## Si$_2$H$_6$ on Cl/Rh(211) at an Cl precoverage of 5.6 atoms/nm², surface cell area 1.07 nm²
optB88-vdW//rev-vdW-DF2 results
remark: the same calculation in rev-vdW-DF2 missed its lab check on clean surfaces; an adsorbed state may be short-lived; only a state on top of the layer, and a chemisorbed one may have been missed; it may split as it lands
E$_{ad}$ (negative = bound): -0.43 eV

## Si$_2$H$_6$ on Cl/Ru(0001) at an Cl precoverage of 5.9 atoms/nm², surface cell area 1.02 nm²
r2SCAN+rVV10//rev-vdW-DF2 results
remark: the same calculation in rev-vdW-DF2 missed its lab check on clean surfaces; an adsorbate has partly split; it may split as it lands
E$_{ad}$ (negative = bound): -3.16 eV

## MoCp2Cl2 adsorbed on Mo(110) precovered with 11.4 H per nm², 1.75 nm² cell
r2SCAN+rVV10//rev-vdW-DF2 results
remark: the same calculation in rev-vdW-DF2 missed its lab check on clean surfaces; an adsorbed state may be short-lived
E$_{ad}$ (negative = bound): -2.53 eV

## Co(acac)2 adsorbed on Co/Si-terminated CoSi(100) precovered with 20.5 Co per nm², 1.56 nm² cell, acac: acetylacetonate
RPBE//rev-vdW-DF2 results
remark: the same calculation in rev-vdW-DF2 missed its lab check on clean surfaces; may include the slab's own magnetism
E$_{ad}$ (negative = bound): -0.17 eV
adsorption energy relative to that on the clean surface (positive = destabilized): 0.06 eV

## ZnEt2 adsorbed on hydroxylated α-Al2O3(0001), with 5.1 terminal OH and 5.1 bridging OH per nm², not dissociated, surface concentration 0.73E14 cm-2
HSE06-D3//r2SCAN+rVV10 results
remark: not checked against measurements
energy of adsorption, negative when adsorption is favorable: -0.74 eV

## Cu(hfac)(vtms) adsorbed on Al-terminated θ-CuAl2(001) precovered with 5.5 C2H5 per nm², 1.83 nm² cell, hfac: hexafluoroacetylacetonate, vtms: vinyltrimethylsilane, SiC5H12
rev-vdW-DF2 results
remark: this method missed its lab check on clean surfaces; the surface itself rearranges; it may split as it lands
E$_{ad}$ (negative = bound): -0.85 eV

## adsorbed NH$_3$ on Ir(211) (cyclopentadienyl precoverage 1.6 nm⁻²), surface cell area 1.82 nm²
RPBE//rev-vdW-DF2 results
remark: the same calculation in rev-vdW-DF2 missed its lab check on clean surfaces
E$_{ad}$ (negative = bound): -0.65 eV

## AlCl on Al-terminated NiAl(100)
r2SCAN+rVV10//rev-vdW-DF2 results
remark: the same calculation in rev-vdW-DF2 missed its lab check
E$_{ad}$ (negative = bound): -3.07 eV
E$_f$ [reference phases: Al(s), HCl(g), H$_2$(g)]: -2.30 eV

## SiH$_2$Cl$_2$ adsorbed on Si-terminated CoSi$_2$(111) precovered with 5.4 Co per nm², surface cell area 1.12 nm²
RPBE//rev-vdW-DF2 results
remark: the same calculation in rev-vdW-DF2 missed its lab check on clean surfaces; an adsorbed state may be short-lived; it may split as it lands
E$_{ad}$ (negative = bound): -1.40 eV

## Ni(dmap)2 adsorbed on Ni/Si-terminated NiSi(111) precovered with 3.9 CH3 per nm², 1.54 nm² cell, dmap: 1-dimethylamino-2-propoxide
rev-vdW-DF2 results
remark: this method missed its lab check on clean surfaces; a bond is so stretched that an adsorbate may be little more than its pieces
E$_{ad}$ (negative = bound): -2.64 eV